Computed values

compound	space group	system	theory	remark	result
α-cristobalite SiO2(101) with 4.9 single silanols per nm²	-	band of the antisymmetric Mo-Cl stretch of Cl bonded to Mo (one mode per cell) at the reacting site after the step O-H* + MoCl5 → O-MoCl4* + HCl, 1.6 nm² cell	rev-vdW-DF2	not checked against measurements; the product may have lower forms; less sure, as it couples to atoms that were held	infrared intensity I_⊥ (per cell, field perpendicular to the surface plane) 0.1 km/mol
aqueous-phase hydrolysis of the W-O linkage by water in the WO₂(OH)-OWO₂OH cluster representing WO₃	-	2 further explicit waters, in pure water, hydrolysis	LC-ωPBE-D3(BJ)/SMD//B3LYP-D4	this method missed its lab check; rough, as its top isn't a saddle; the metal has fewer neighbors than in many solids, so may react far more easily than its film; the metal may hold too few waters; ωB97M-V's barriers on metals are below measured ones; forms with a further bridge, which can be much lower, were left out	activation free energy at 25 °C (largest rise from the reactants or any earlier minimum) 23.9 kJ/mol; lg(k/s⁻¹) per bond from Eyring theory in pure H2O at 25 °C 8.6
clean Si₀.₅Ge₀.₅(100) with the p(2×2) buckled-dimer reconstruction	-	one impact of a neutral 50 eV Ar atom, incident along the normal, aimed at a point 0.1 Å from the middle of the widest gap between the top atoms, on a line that passes 0.51 Å from Ge 2.9 Å below the top and 1.52 Å from Ge 4.3 Å below the top, slab at 0 K	r²SCAN molecular dynamics	the slab is thin for this impact; one trajectory, not a mean	maximum depth d_max of Ar below the topmost host atom (negative above it) 2.03 Å
Mo(100) slab, initially bare, with Br surface coverage of 2.5 atoms per square nanometre	-	reaction Br(g) → Br(surface), 0.79 nm² cell	rev-vdW-DF2//r²SCAN+rVV10	r2SCAN+rVV10 missed its lab check; r2SCAN+rVV10's magnetism here may be an artefact	average ΔE of reaction over the coverage range from zero to the present coverage -4.28 eV
bare Co(0001)	-	surface Co atom (bonded to 9 Co, and to Cl of the adsorbate; 0.1 Å above the adsorbate-free surface's top heavy atom; one of 4 alike) beside intact adsorbed ZrCl4, coverage 1.19 per nm²	PBEsol ΔSCF on r²SCAN+rVV10 geometries	its lab check passed, but had no case like this; about the mean of a spin-split line	Co 2p3/2 binding energy shift relative to the substrate peak -0.21 eV
otherwise hydrogen-covered germanium (001)-(2×1) surface	-	reaction SiH3CH3(g) → SiH3* + CH3* (dissociative adsorption; SiH3 goes to the Sn atom and CH3 to the Ge atom) at the two atoms of one dimer (bare Ge and bare Sn), 2.56 nm² cell	HSE06-D3(BJ)//r²SCAN+rVV10 with a ωB97M-V cluster correction	r2SCAN+rVV10 missed its lab check on barriers; the saddle covers only part of the step	transition-state energy relative to the adsorbed state 1.53 eV; E_TS − E(separated reactants) 0.94 eV
pristine tantalum (110) substrate	-	C atom (in C14H17Ru; bonded to 3 C and Ru; one of 2 alike) of reacted Ru(EtCp)2 (split into C14H17Ru (on Ta) and H (on Ta)), coverage 0.81 per nm²	r²SCAN+rVV10	other products may be lower	lower end of the C–C bond-length range 1.40 Å; C-C bond length (max) 1.49 Å; interatomic distance between bonded C and Ru atoms 2.43 Å; vertical position with respect to the top non-H surface atom prior to adsorption 3.4 Å
pristine copper (111) substrate	-	C atom (bonded to 3 H and N; one of 8 alike) of intact adsorbed Ti(NMe2)4, coverage 0.67 per nm²	r²SCAN ΔSCF on r²SCAN+rVV10 geometries	not checked against measurements	core-level C 1s binding-energy shift (relative to C bonded to 3 H and N in gaseous Ti(NMe2)4, a mean over 8 such atoms, after adding the adsorbate-free surface's work function) -0.28 eV; initial-state part of the C 1s shift (relative to C bonded to 3 H and N in gaseous Ti(NMe2)4, a mean over 8 such atoms, after adding the adsorbate-free surface's work function) 1.65 eV; final-state (screening) part of the C 1s shift (relative to C bonded to 3 H and N in gaseous Ti(NMe2)4, a mean over 8 such atoms, after adding the adsorbate-free surface's work function) -1.93 eV
CdSe	F4̄3m, cubic	CTB on (111), a rotation twin, repeated every 36 Å	HSE06 on r²SCAN geometries	not checked against measurements	calculated band gap of the unfaulted crystal 1.486 eV
amorphous ternary oxide containing indium and zinc in a mole ratio of 1 to 5	-	O atom (bonded to 4 Zn at 1.91 to 2.05 Å), defect-free, quenched sample 4	LAK on r²SCAN geometries	such values missed their lab check; a learned potential made the glass	C_Q(¹⁷O) 1.66 MHz
pair of hydrogen atoms in a single oxygen vacancy in a-InGaZnO₄ at a low density of 4.75 g/cm³	-	mean over sites	HISS	a learned potential made the glass; not checked against measurements	vacancy-filling energy per H relative to H₂ gas, with charge 0 empty and 0 filled and the Fermi energy at the conduction-band minimum (negative if favorable) 0.00 eV
pristine AlN (101̄0) facet	-	C atom (bonded to 3 H and C; C-C 1.52 Å) of intact adsorbed SiH3(NiPr2), coverage 1.08 per nm²	PBEsol ΔSCF on r²SCAN+rVV10 geometries	its lab check passed, but had no case like this; at best metastable, as a reacted form is lower	C 1s BE (vs. E_vac of the adsorbate-free surface, one-point calibration to experiment) 290.05 eV
3C-GaP	-	Si_Ga-V_Ga, charge -2, Cs symmetry, local vibrational mode: the highest of 4, mainly a stretch of P-Si	PBEsol at r²SCAN's lattice	-	harmonic wavenumber for a supercell of 64 lattice sites with single-k-point sampling 469 cm-1
PtAl₂	Fm3̄m, cubic	vacancy-assisted tin migration, on Al's site, paired with a vacancy of Al	optB86b-vdW on r²SCAN geometries	not checked against measurements; activation energies built on it missed their lab check	migration barrier in all three dimensions 0.96 eV; highest transition-state energy among the impurity hops, referenced to the ground-state impurity–vacancy complex 0.96 eV
Ru₂Al₃	I4/mmm, tetragonal	vacancy-assisted bismuth migration, starting from Bi on Ru's site and a vacancy of Ru, whose lowest pair has Bi moved to Al's site	PBEsol on r²SCAN geometries	the same calculation in r2SCAN missed its lab check; an upper bound	activation energy of diffusion at a fixed vacancy concentration 2.85 eV
amorphous In-Zn oxide (In:Zn = 1:2)	-	O atom (bonded to 3 Zn; 1.52 Å from the defect) at interstitial H (charge +1; as a hydroxyl; nearest metals Zn at 2.3 Å, Zn at 2.4 Å, Zn at 2.6 Å, Zn at 2.6 Å and Zn at 2.6 Å)	LAK on r²SCAN geometries	such values missed their lab check; a learned potential made the glass	C_Q(¹⁷O) 2.84 MHz
NiSi₂	Fm3̄m, cubic	vacancy-assisted copper migration, on Ni's site, paired with a vacancy of Ni	PBEsol on r²SCAN geometries	not checked against measurements; an upper bound; activation energies built on it missed their lab check	migration barrier in all three dimensions 3.18 eV; highest transition-state energy among the impurity hops, referenced to the ground-state impurity–vacancy complex 2.49 eV
reaction Si3H8* + F* → SiH3SiH2SiH2* + HF* on Si-terminated MnP-type RhSi(011) (axes b < a < c) precovered with 10.1 F per nm²	-	1.58 nm² cell	rev-vdW-DF2	this method missed its lab check on clean surfaces' barriers; the surface itself rearranges; the layer rearranges into a lower form than its reference; the layer has a lower arrangement that the search missed; may include a further rebuilding of the surface; only an estimate, as no saddle converged	barrier height from the separately adsorbed reactants 2.54 eV
additional titanium atom in the amorphous Pd₈₀Si₂₀ matrix	-	relaxed from the largest voids, mean over sites	RPBE on r²SCAN geometries	not checked against measurements; a learned potential made the glass; other atoms move most in some hops	solution energy at the easiest hop's saddle against bulk Ti -0.41 eV
pristine aluminum (111) substrate	-	Cl atom (in Cl4W; bonded to W, and to Al of the surface; one of 2 alike) of the adsorbed product of the step WCl5 → WCl4* + Cl*, coverage 0.91 per nm²	RPBE ΔSCF on r²SCAN+rVV10 geometries	its lab check passed, but had no case like this; the product may have lower forms	Cl 2p3/2 binding energy (referenced to the Fermi level, calibrated to one measured line) 199.09 eV
C_O-H complex near the a-Al₂O₃/a-In₃GaZn₂O₈ interface	-	5.3 Å into the amorphous In3GaZn2O8 from interface 1	HSE06	one site in one model; shallow levels aren't counted; the passivant doesn't stay bonded at the defect; includes a wider rearrangement of the stack; its depth differs with its charge	stable defect charge from VBM to CBM of amorphous In₃GaZn₂O₈ 7 e
m-HfO₂	-	S_O-Sn_Hf, charge +2, on the O site with 3 Hf at 2.04 to 2.14 Å	r2SCAN	-	net atomic charge from Bader analysis for one O atom 2.1 Å from the center of the defect -1.34 e; net atomic charge from Bader analysis for one O atom 2.2 Å from the center of the defect -1.29 e; net atomic charge from Bader analysis for one O atom 2.3 Å from the center of the defect -1.33 e; mean QTAIM charge q(Hf) of 2 atoms 2.5 Å from the centre of the defect 2.56 e; net atomic charge from Bader analysis for one O atom 2.7 Å from the center of the defect -1.29 e; net atomic charge from Bader analysis for one O atom 2.8 Å from the center of the defect -1.27 e
a-In–Ga–Zn–O with cation ratio In:Ga:Zn = 3:2:1	-	O atom (bonded to 2 In and 2 Ga; 3.31 Å from the defect) at interstitial H (charge +1; as a hydroxyl; nearest metals Ga at 2.4 Å, Ga at 2.6 Å, Ga at 2.6 Å, In at 2.6 Å and In at 2.9 Å)	HSE06 on r²SCAN geometries	such values missed their lab check; a learned potential made the glass	C_Q(¹⁷O) 3.71 MHz
heavily antimony-doped InAs (F-43m, 1.1×10²¹ dopant atoms/cm³ on 6.25% of the arsenic sites)	-	periodic array of neutral dopants, at the undoped r2SCAN+rVV10 lattice, site symmetry -43m	r2SCAN	not checked against measurements	avg. NN bond length at the Sb atom 2.767 Å; off-centre displacement of antimony 0.00 Å; average nearest-neighbor distance of the replaced atom in the undoped crystal 2.634 Å